Computed values

DFT (PBEsol) run on HfTaS2Te2, neutral Te vacancy defect (v_{Te}) in a sheet, supercell size: 36 atoms, reference: pure elements finished: formation energy = 1.99 eV
r2SCAN meta-GGA run on Au3Ag3In2 (P2, No. 3), neutral Ag vacancy defect (v_{Ag}) (site 1 of 3), supercell size: 32 atoms, reference: pure elements finished: formation energy = 0.37 eV
r2SCAN+D3(BJ) run on NbTiS4 (P-6m2, No. 187), neutral S vacancy defect (v_{S}) (next to 3 Ti), supercell size: 24 atoms, reference: pure elements (remark: doubtful: the cells may differ in a second way, such as a distortion that only some of them made, so their differences needn't come from the stated change) finished: formation energy = 1.32 eV
DFT (PBE) run on wurtzite indium mononitride (P63mc, No. 186), neutral O at an interstitial site (O_{i}), supercell of 36 atoms, under indium-rich conditions finished: formation energy = 0.84 eV
PET-MAD-S 1.6 (machine-learned potential) run on Nb4C2PS (P-6m2, No. 187), neutral C vacancy defect (v_{C}), (0001) biaxial strain ε = +2.4%, 32-atom cell, relative to the pure elements finished: formation energy = 1.50 eV
AM05 run on B1 lead monoselenide, neutral Li at an interstitial site (Li_{i}), supercell size: 32 atoms, reference: pure elements (remark: doubtful: it includes the strain energy of another functional's geometry) finished: formation energy = -0.20 eV
DFT (PBE) run on PbSnSSe (Pmm2, No. 25), neutral Pb vacancy defect (v_{Pb}), supercell size: 32 atoms, reference: pure elements (remark: doubtful) finished: formation energy = 1.80 eV
PET-OMat-S+D3(BJ) (machine-learned potential) run on Bi2OSe2, neutral Se vacancy defect (v_{Se}) (4-fold site) in a sheet, supercell size: 20 atoms, reference: pure elements finished: formation energy = 1.14 eV
DFT (PBE) run on BN (Fmm2), neutral B vacancy, 24-atom cell, N-rich (remark: doubtful: it includes the strain energy of another functional's geometry) finished: formation energy = 7.16 eV
DFT (PBEsol) run on Hf3ZrCN3 (Pmm2, No. 25), neutral Zr vacancy defect (v_{Zr}), supercell size: 32 atoms, reference: pure elements finished: formation energy = 4.45 eV
r2SCAN meta-GGA run on GeSi4C4Sn (P3m1), neutral C vacancy (site 1 of 4), 30-atom cell, from the pure elements (remark: doubtful: a reported test of magnetic order or of stability may not show what is said of it) finished: formation energy = -1.33 eV
DFT (PBE) run on LiAuS (Fddd, No. 70), neutral Li vacancy defect (v_{Li}), supercell size: 24 atoms, reference: pure elements finished: formation energy = 2.65 eV
PET-MAD-S 1.6 (machine-learned potential) run on ordered CdSe0.2Te0.8 (Cm, No. 8), neutral Cd vacancy defect (v_{Cd}) (site 3 of 5), supercell size: 30 atoms, reference: pure elements finished: formation energy = 2.96 eV
DFT (PBE) run on YAuO2 (P63/mmc, No. 194), neutral Au vacancy defect (v_{Au}), (0001) biaxial strain ε = -1.5%, 32-atom cell, relative to the pure elements finished: formation energy = 1.10 eV
SevenNet-0 (machine-learned potential) run on ordered YSc1.5Al0.5N3 (P3m1, No. 156), neutral Y-on-Sc antisite (Y_{Sc}) (site 3 of 3), supercell size: 36 atoms, reference: pure elements finished: formation energy = 0.54 eV
DFT (PBEsol) run on Hf2TiNiSi8 (Pm, No. 6), neutral Si vacancy defect (v_{Si}) (next to 2 Ni and 2 Si), supercell size: 24 atoms, reference: pure elements finished: formation energy = 1.02 eV
PBE+D3(BJ) run on WSSe (P-6m2, No. 187), neutral S-on-Se antisite (S_{Se}) (site 1 of 2), supercell size: 36 atoms, reference: pure elements finished: formation energy = -0.63 eV
r2SCAN+rVV10 run on BiSbTe3, neutral Bi-on-Sb antisite (Bi_{Sb}) in a sheet, supercell size: 20 atoms, reference: pure elements (remark: doubtful: it includes the strain energy of another functional's geometry) finished: formation energy = -0.33 eV
DFT (PBE) run on W3MoGeSi7 (Pmm2), neutral Si vacancy (site 4 of 5), 24-atom cell, from the pure elements (remark: doubtful: it includes the strain energy of another functional's geometry) finished: formation energy = 2.61 eV
MACE-MPA-0 (machine-learned potential) run on ordered InTe0.25Se0.5S0.25 (R3m, No. 160), neutral In vacancy defect (v_{In}) (site 3 of 4), supercell size: 32 atoms, reference: pure elements (remark: doubtful: it includes the strain energy of another functional's geometry) finished: formation energy = 1.56 eV
DFT-LDA run on titanium monosilicide (TiSi) (Cmmm, No. 65), neutral Si-on-Ti antisite (Si_{Ti}), supercell of 32 atoms, under titanium-rich conditions (remark: doubtful: it includes the strain energy of another functional's geometry) finished: formation energy = 2.54 eV
r2SCAN meta-GGA run on A15 Ti3Ir, neutral Ir vacancy defect (v_{Ir}), supercell of 32 atoms, under titanium-rich conditions finished: formation energy = 2.61 eV
DFT (PBE) run on R8 elemental silicon, neutral vacancy (v_{Si}) (site 1 of 2), supercell size: 32 atoms, reference: pure elements finished: formation energy = 2.43 eV
DFT (PBEsol) run on C15b MgCu4Sn, neutral Sn-on-Cu antisite (Sn_{Cu}), supercell size: 24 atoms, reference: pure elements finished: formation energy = 1.43 eV